formula; symmetry; method; result
Na3In3CrBr8; C2/m; r²SCAN+U+rVV10; me* 3.10 m_0
MgHfMoO6; P42nm; HSE; computed band gap 3.08 eV
La2Li2Ge3; Cmcm; r²SCAN; Fermi-level density of states 0.16 per eV per atom
Al2LaBaGe; Cmcm; r²SCAN; "unscreened free-carrier plasma energy ħω_p 2.47 eV; minimum unscreened plasma energy over polarizations 0.46 eV; ħω of the lowest plasmon 11.81 eV; solar absorptance αs (opaque) 53 %; T_vis of a 10 nm film 27 %; width of the hyperbolic region 0.01 eV"
Mg4N2S; Cmcm; r²SCAN; "C44 83.8 GPa; C55 38.0 GPa; C66 31.6 GPa"
Cu3AsSe4; P-43m; r²SCAN; Fermi-level density of states 0.32 per eV per atom
Rh4Ni5Fe4; I4/m; r²SCAN; "saturation magnetization 1.44 T; P(EF) -24 %"
Sc4CoPdCu2; R-3m; r²SCAN; "Sc 3d projected DOS at the Fermi level (states/eV per Sc atom) 0.70; Co 3d projected DOS at the Fermi level (states/eV per Co atom) 0.33; Pd 4d projected DOS at the Fermi level (states/eV per Pd atom) 0.16; Cu 3d projected DOS at the Fermi level (states/eV per Cu atom) 0.13"
L12 Pd3Cr; -; r²SCAN; "wavelength at the reflectance minimum 520 nm; R at the reflectance dip 51 %"
PtMg3; P63/mmc; r²SCAN; "plasma frequency ωp 6.02 eV; vF,rms 7.62 ×10⁵ m/s; λ × ρ0 11.1 ×10⁻¹⁶ Ω m²; ωp,min 5.94 eV; largest intraband plasma frequency 6.06 eV; ρλ along the most favorable axis 10.5 ×10⁻¹⁶ Ω m²"
CoBO3; R-3c; r²SCAN+U; "shear modulus of elasticity 162 GPa; Young's modulus 397 GPa; Poisson ratio 0.23; calculated density 4.99 g/cm3; K 234 GPa; A^U 0.51"
PaCrS4; C2/c; r²SCAN; computed band gap 1.17 eV